Calculated properties

## amorphous Si3N4 with 4.3 NH2 and 4.3 NH per nm², reaction N-H* + Hf(OiPr)4 → N-Hf(OiPr)3* + iPrOH (Hf(OiPr)4 = tetraisopropoxohafnium) at a full inhibitor layer of acetylacetone (enol) (bound by Hacac + NH2* → C5H7O2* + NH3; 3.4 per nm²), 1.16 nm² cell
r2SCAN+rVV10 results
remark: not checked against measurements; crowded by its periodic images; from a constrained structure, not a true saddle; its edge-sharing tetrahedra may be unusually reactive; one patch of a glass that a learned potential made; the slab has a lower form
Ea from the adsorbed state: 5.43 eV